Crystal, Space group, System, Theory, Remark, Result
Ga3PAs2, "Imm2, no. 44", -0.75% uniaxial strain along [001], GFN1-xTB (tight binding), -, E(ε) − E(0) 0.247 meV/atom; axial stress under uniaxial loading (tensile positive) -0.449 GPa
Au3PdCu4Sn4, Amm2, -2.25% uniaxial strain along [100], PBE, doubtful, E(ε) − E(0) 3.928 meV/atom
W2MoO9, "Cmmm, no. 65", -1% biaxial strain in the (001) plane, MACE-MPA-0 (machine-learned potential), -, E(ε) − E(0) 4.072 meV/atom; half-trace of the in-plane stress tensor (compression negative) -4.252 GPa
ordered Mg0.5Zn0.5O, "Pmmn, no. 59", +3.6% uniaxial strain along [001], rigid-ion Morse (force field), -, E(ε) − E(0) 9.359 meV/atom; axial stress under uniaxial loading (tensile positive) 8.717 GPa
CaMgZn4As4, "P2/m, no. 10", -1.2% biaxial strain in the (001) plane, PET-OMAD-S (machine-learned potential), -, E(ε) − E(0) 2.295 meV/atom; half-trace of the in-plane stress tensor (compression negative) -1.570 GPa
ZrNbP, Pnma, +2.4% biaxial strain in the (001) plane, PET-MAD-S 1.6 (machine-learned potential), -, E(ε) − E(0) 17.72 meV/atom; half-trace of the in-plane stress tensor (compression negative) 6.659 GPa
ordered GeS0.5Se0.5, "P2_1/m, no. 11", +3.6% biaxial strain in the (001) plane, rev-vdW-DF2, -, E(ε) − E(0) 14.64 meV/atom; half-trace of the in-plane stress tensor (compression negative) 2.724 GPa
orthorhombic barium orthosilicate, "Pnma, no. 62", +0.75% biaxial strain in the (010) plane, rigid-ion Morse (force field), -, E(ε) − E(0) 0.768 meV/atom; half-trace of the in-plane stress tensor (compression negative) 0.983 GPa
tetragonal tungsten trioxide, "P4/nmm, no. 129", "-1.5% biaxial strain in the (100) plane, other dimensions held", PBE+SOC, doubtful: it includes the strain energy of another functional's geometry, E(ε) − E(0) 17.69 meV/atom
Mg2AuAg, Fm-3m, +3% biaxial strain in the (111) plane, LDA, doubtful, E(ε) − E(0) 15.69 meV/atom
WGeSi, I4mm, -3% biaxial strain in the (001) plane, PET-OMat-S (machine-learned potential), -, E(ε) − E(0) 37.20 meV/atom; half-trace of the in-plane stress tensor (compression negative) -14.10 GPa
ordered InP0.6As0.4, "R3m, no. 160", +0.5% uniaxial strain along [0001], SevenNet-0 (machine-learned potential), -, E(ε) − E(0) 0.143 meV/atom; axial stress under uniaxial loading (tensile positive) 0.334 GPa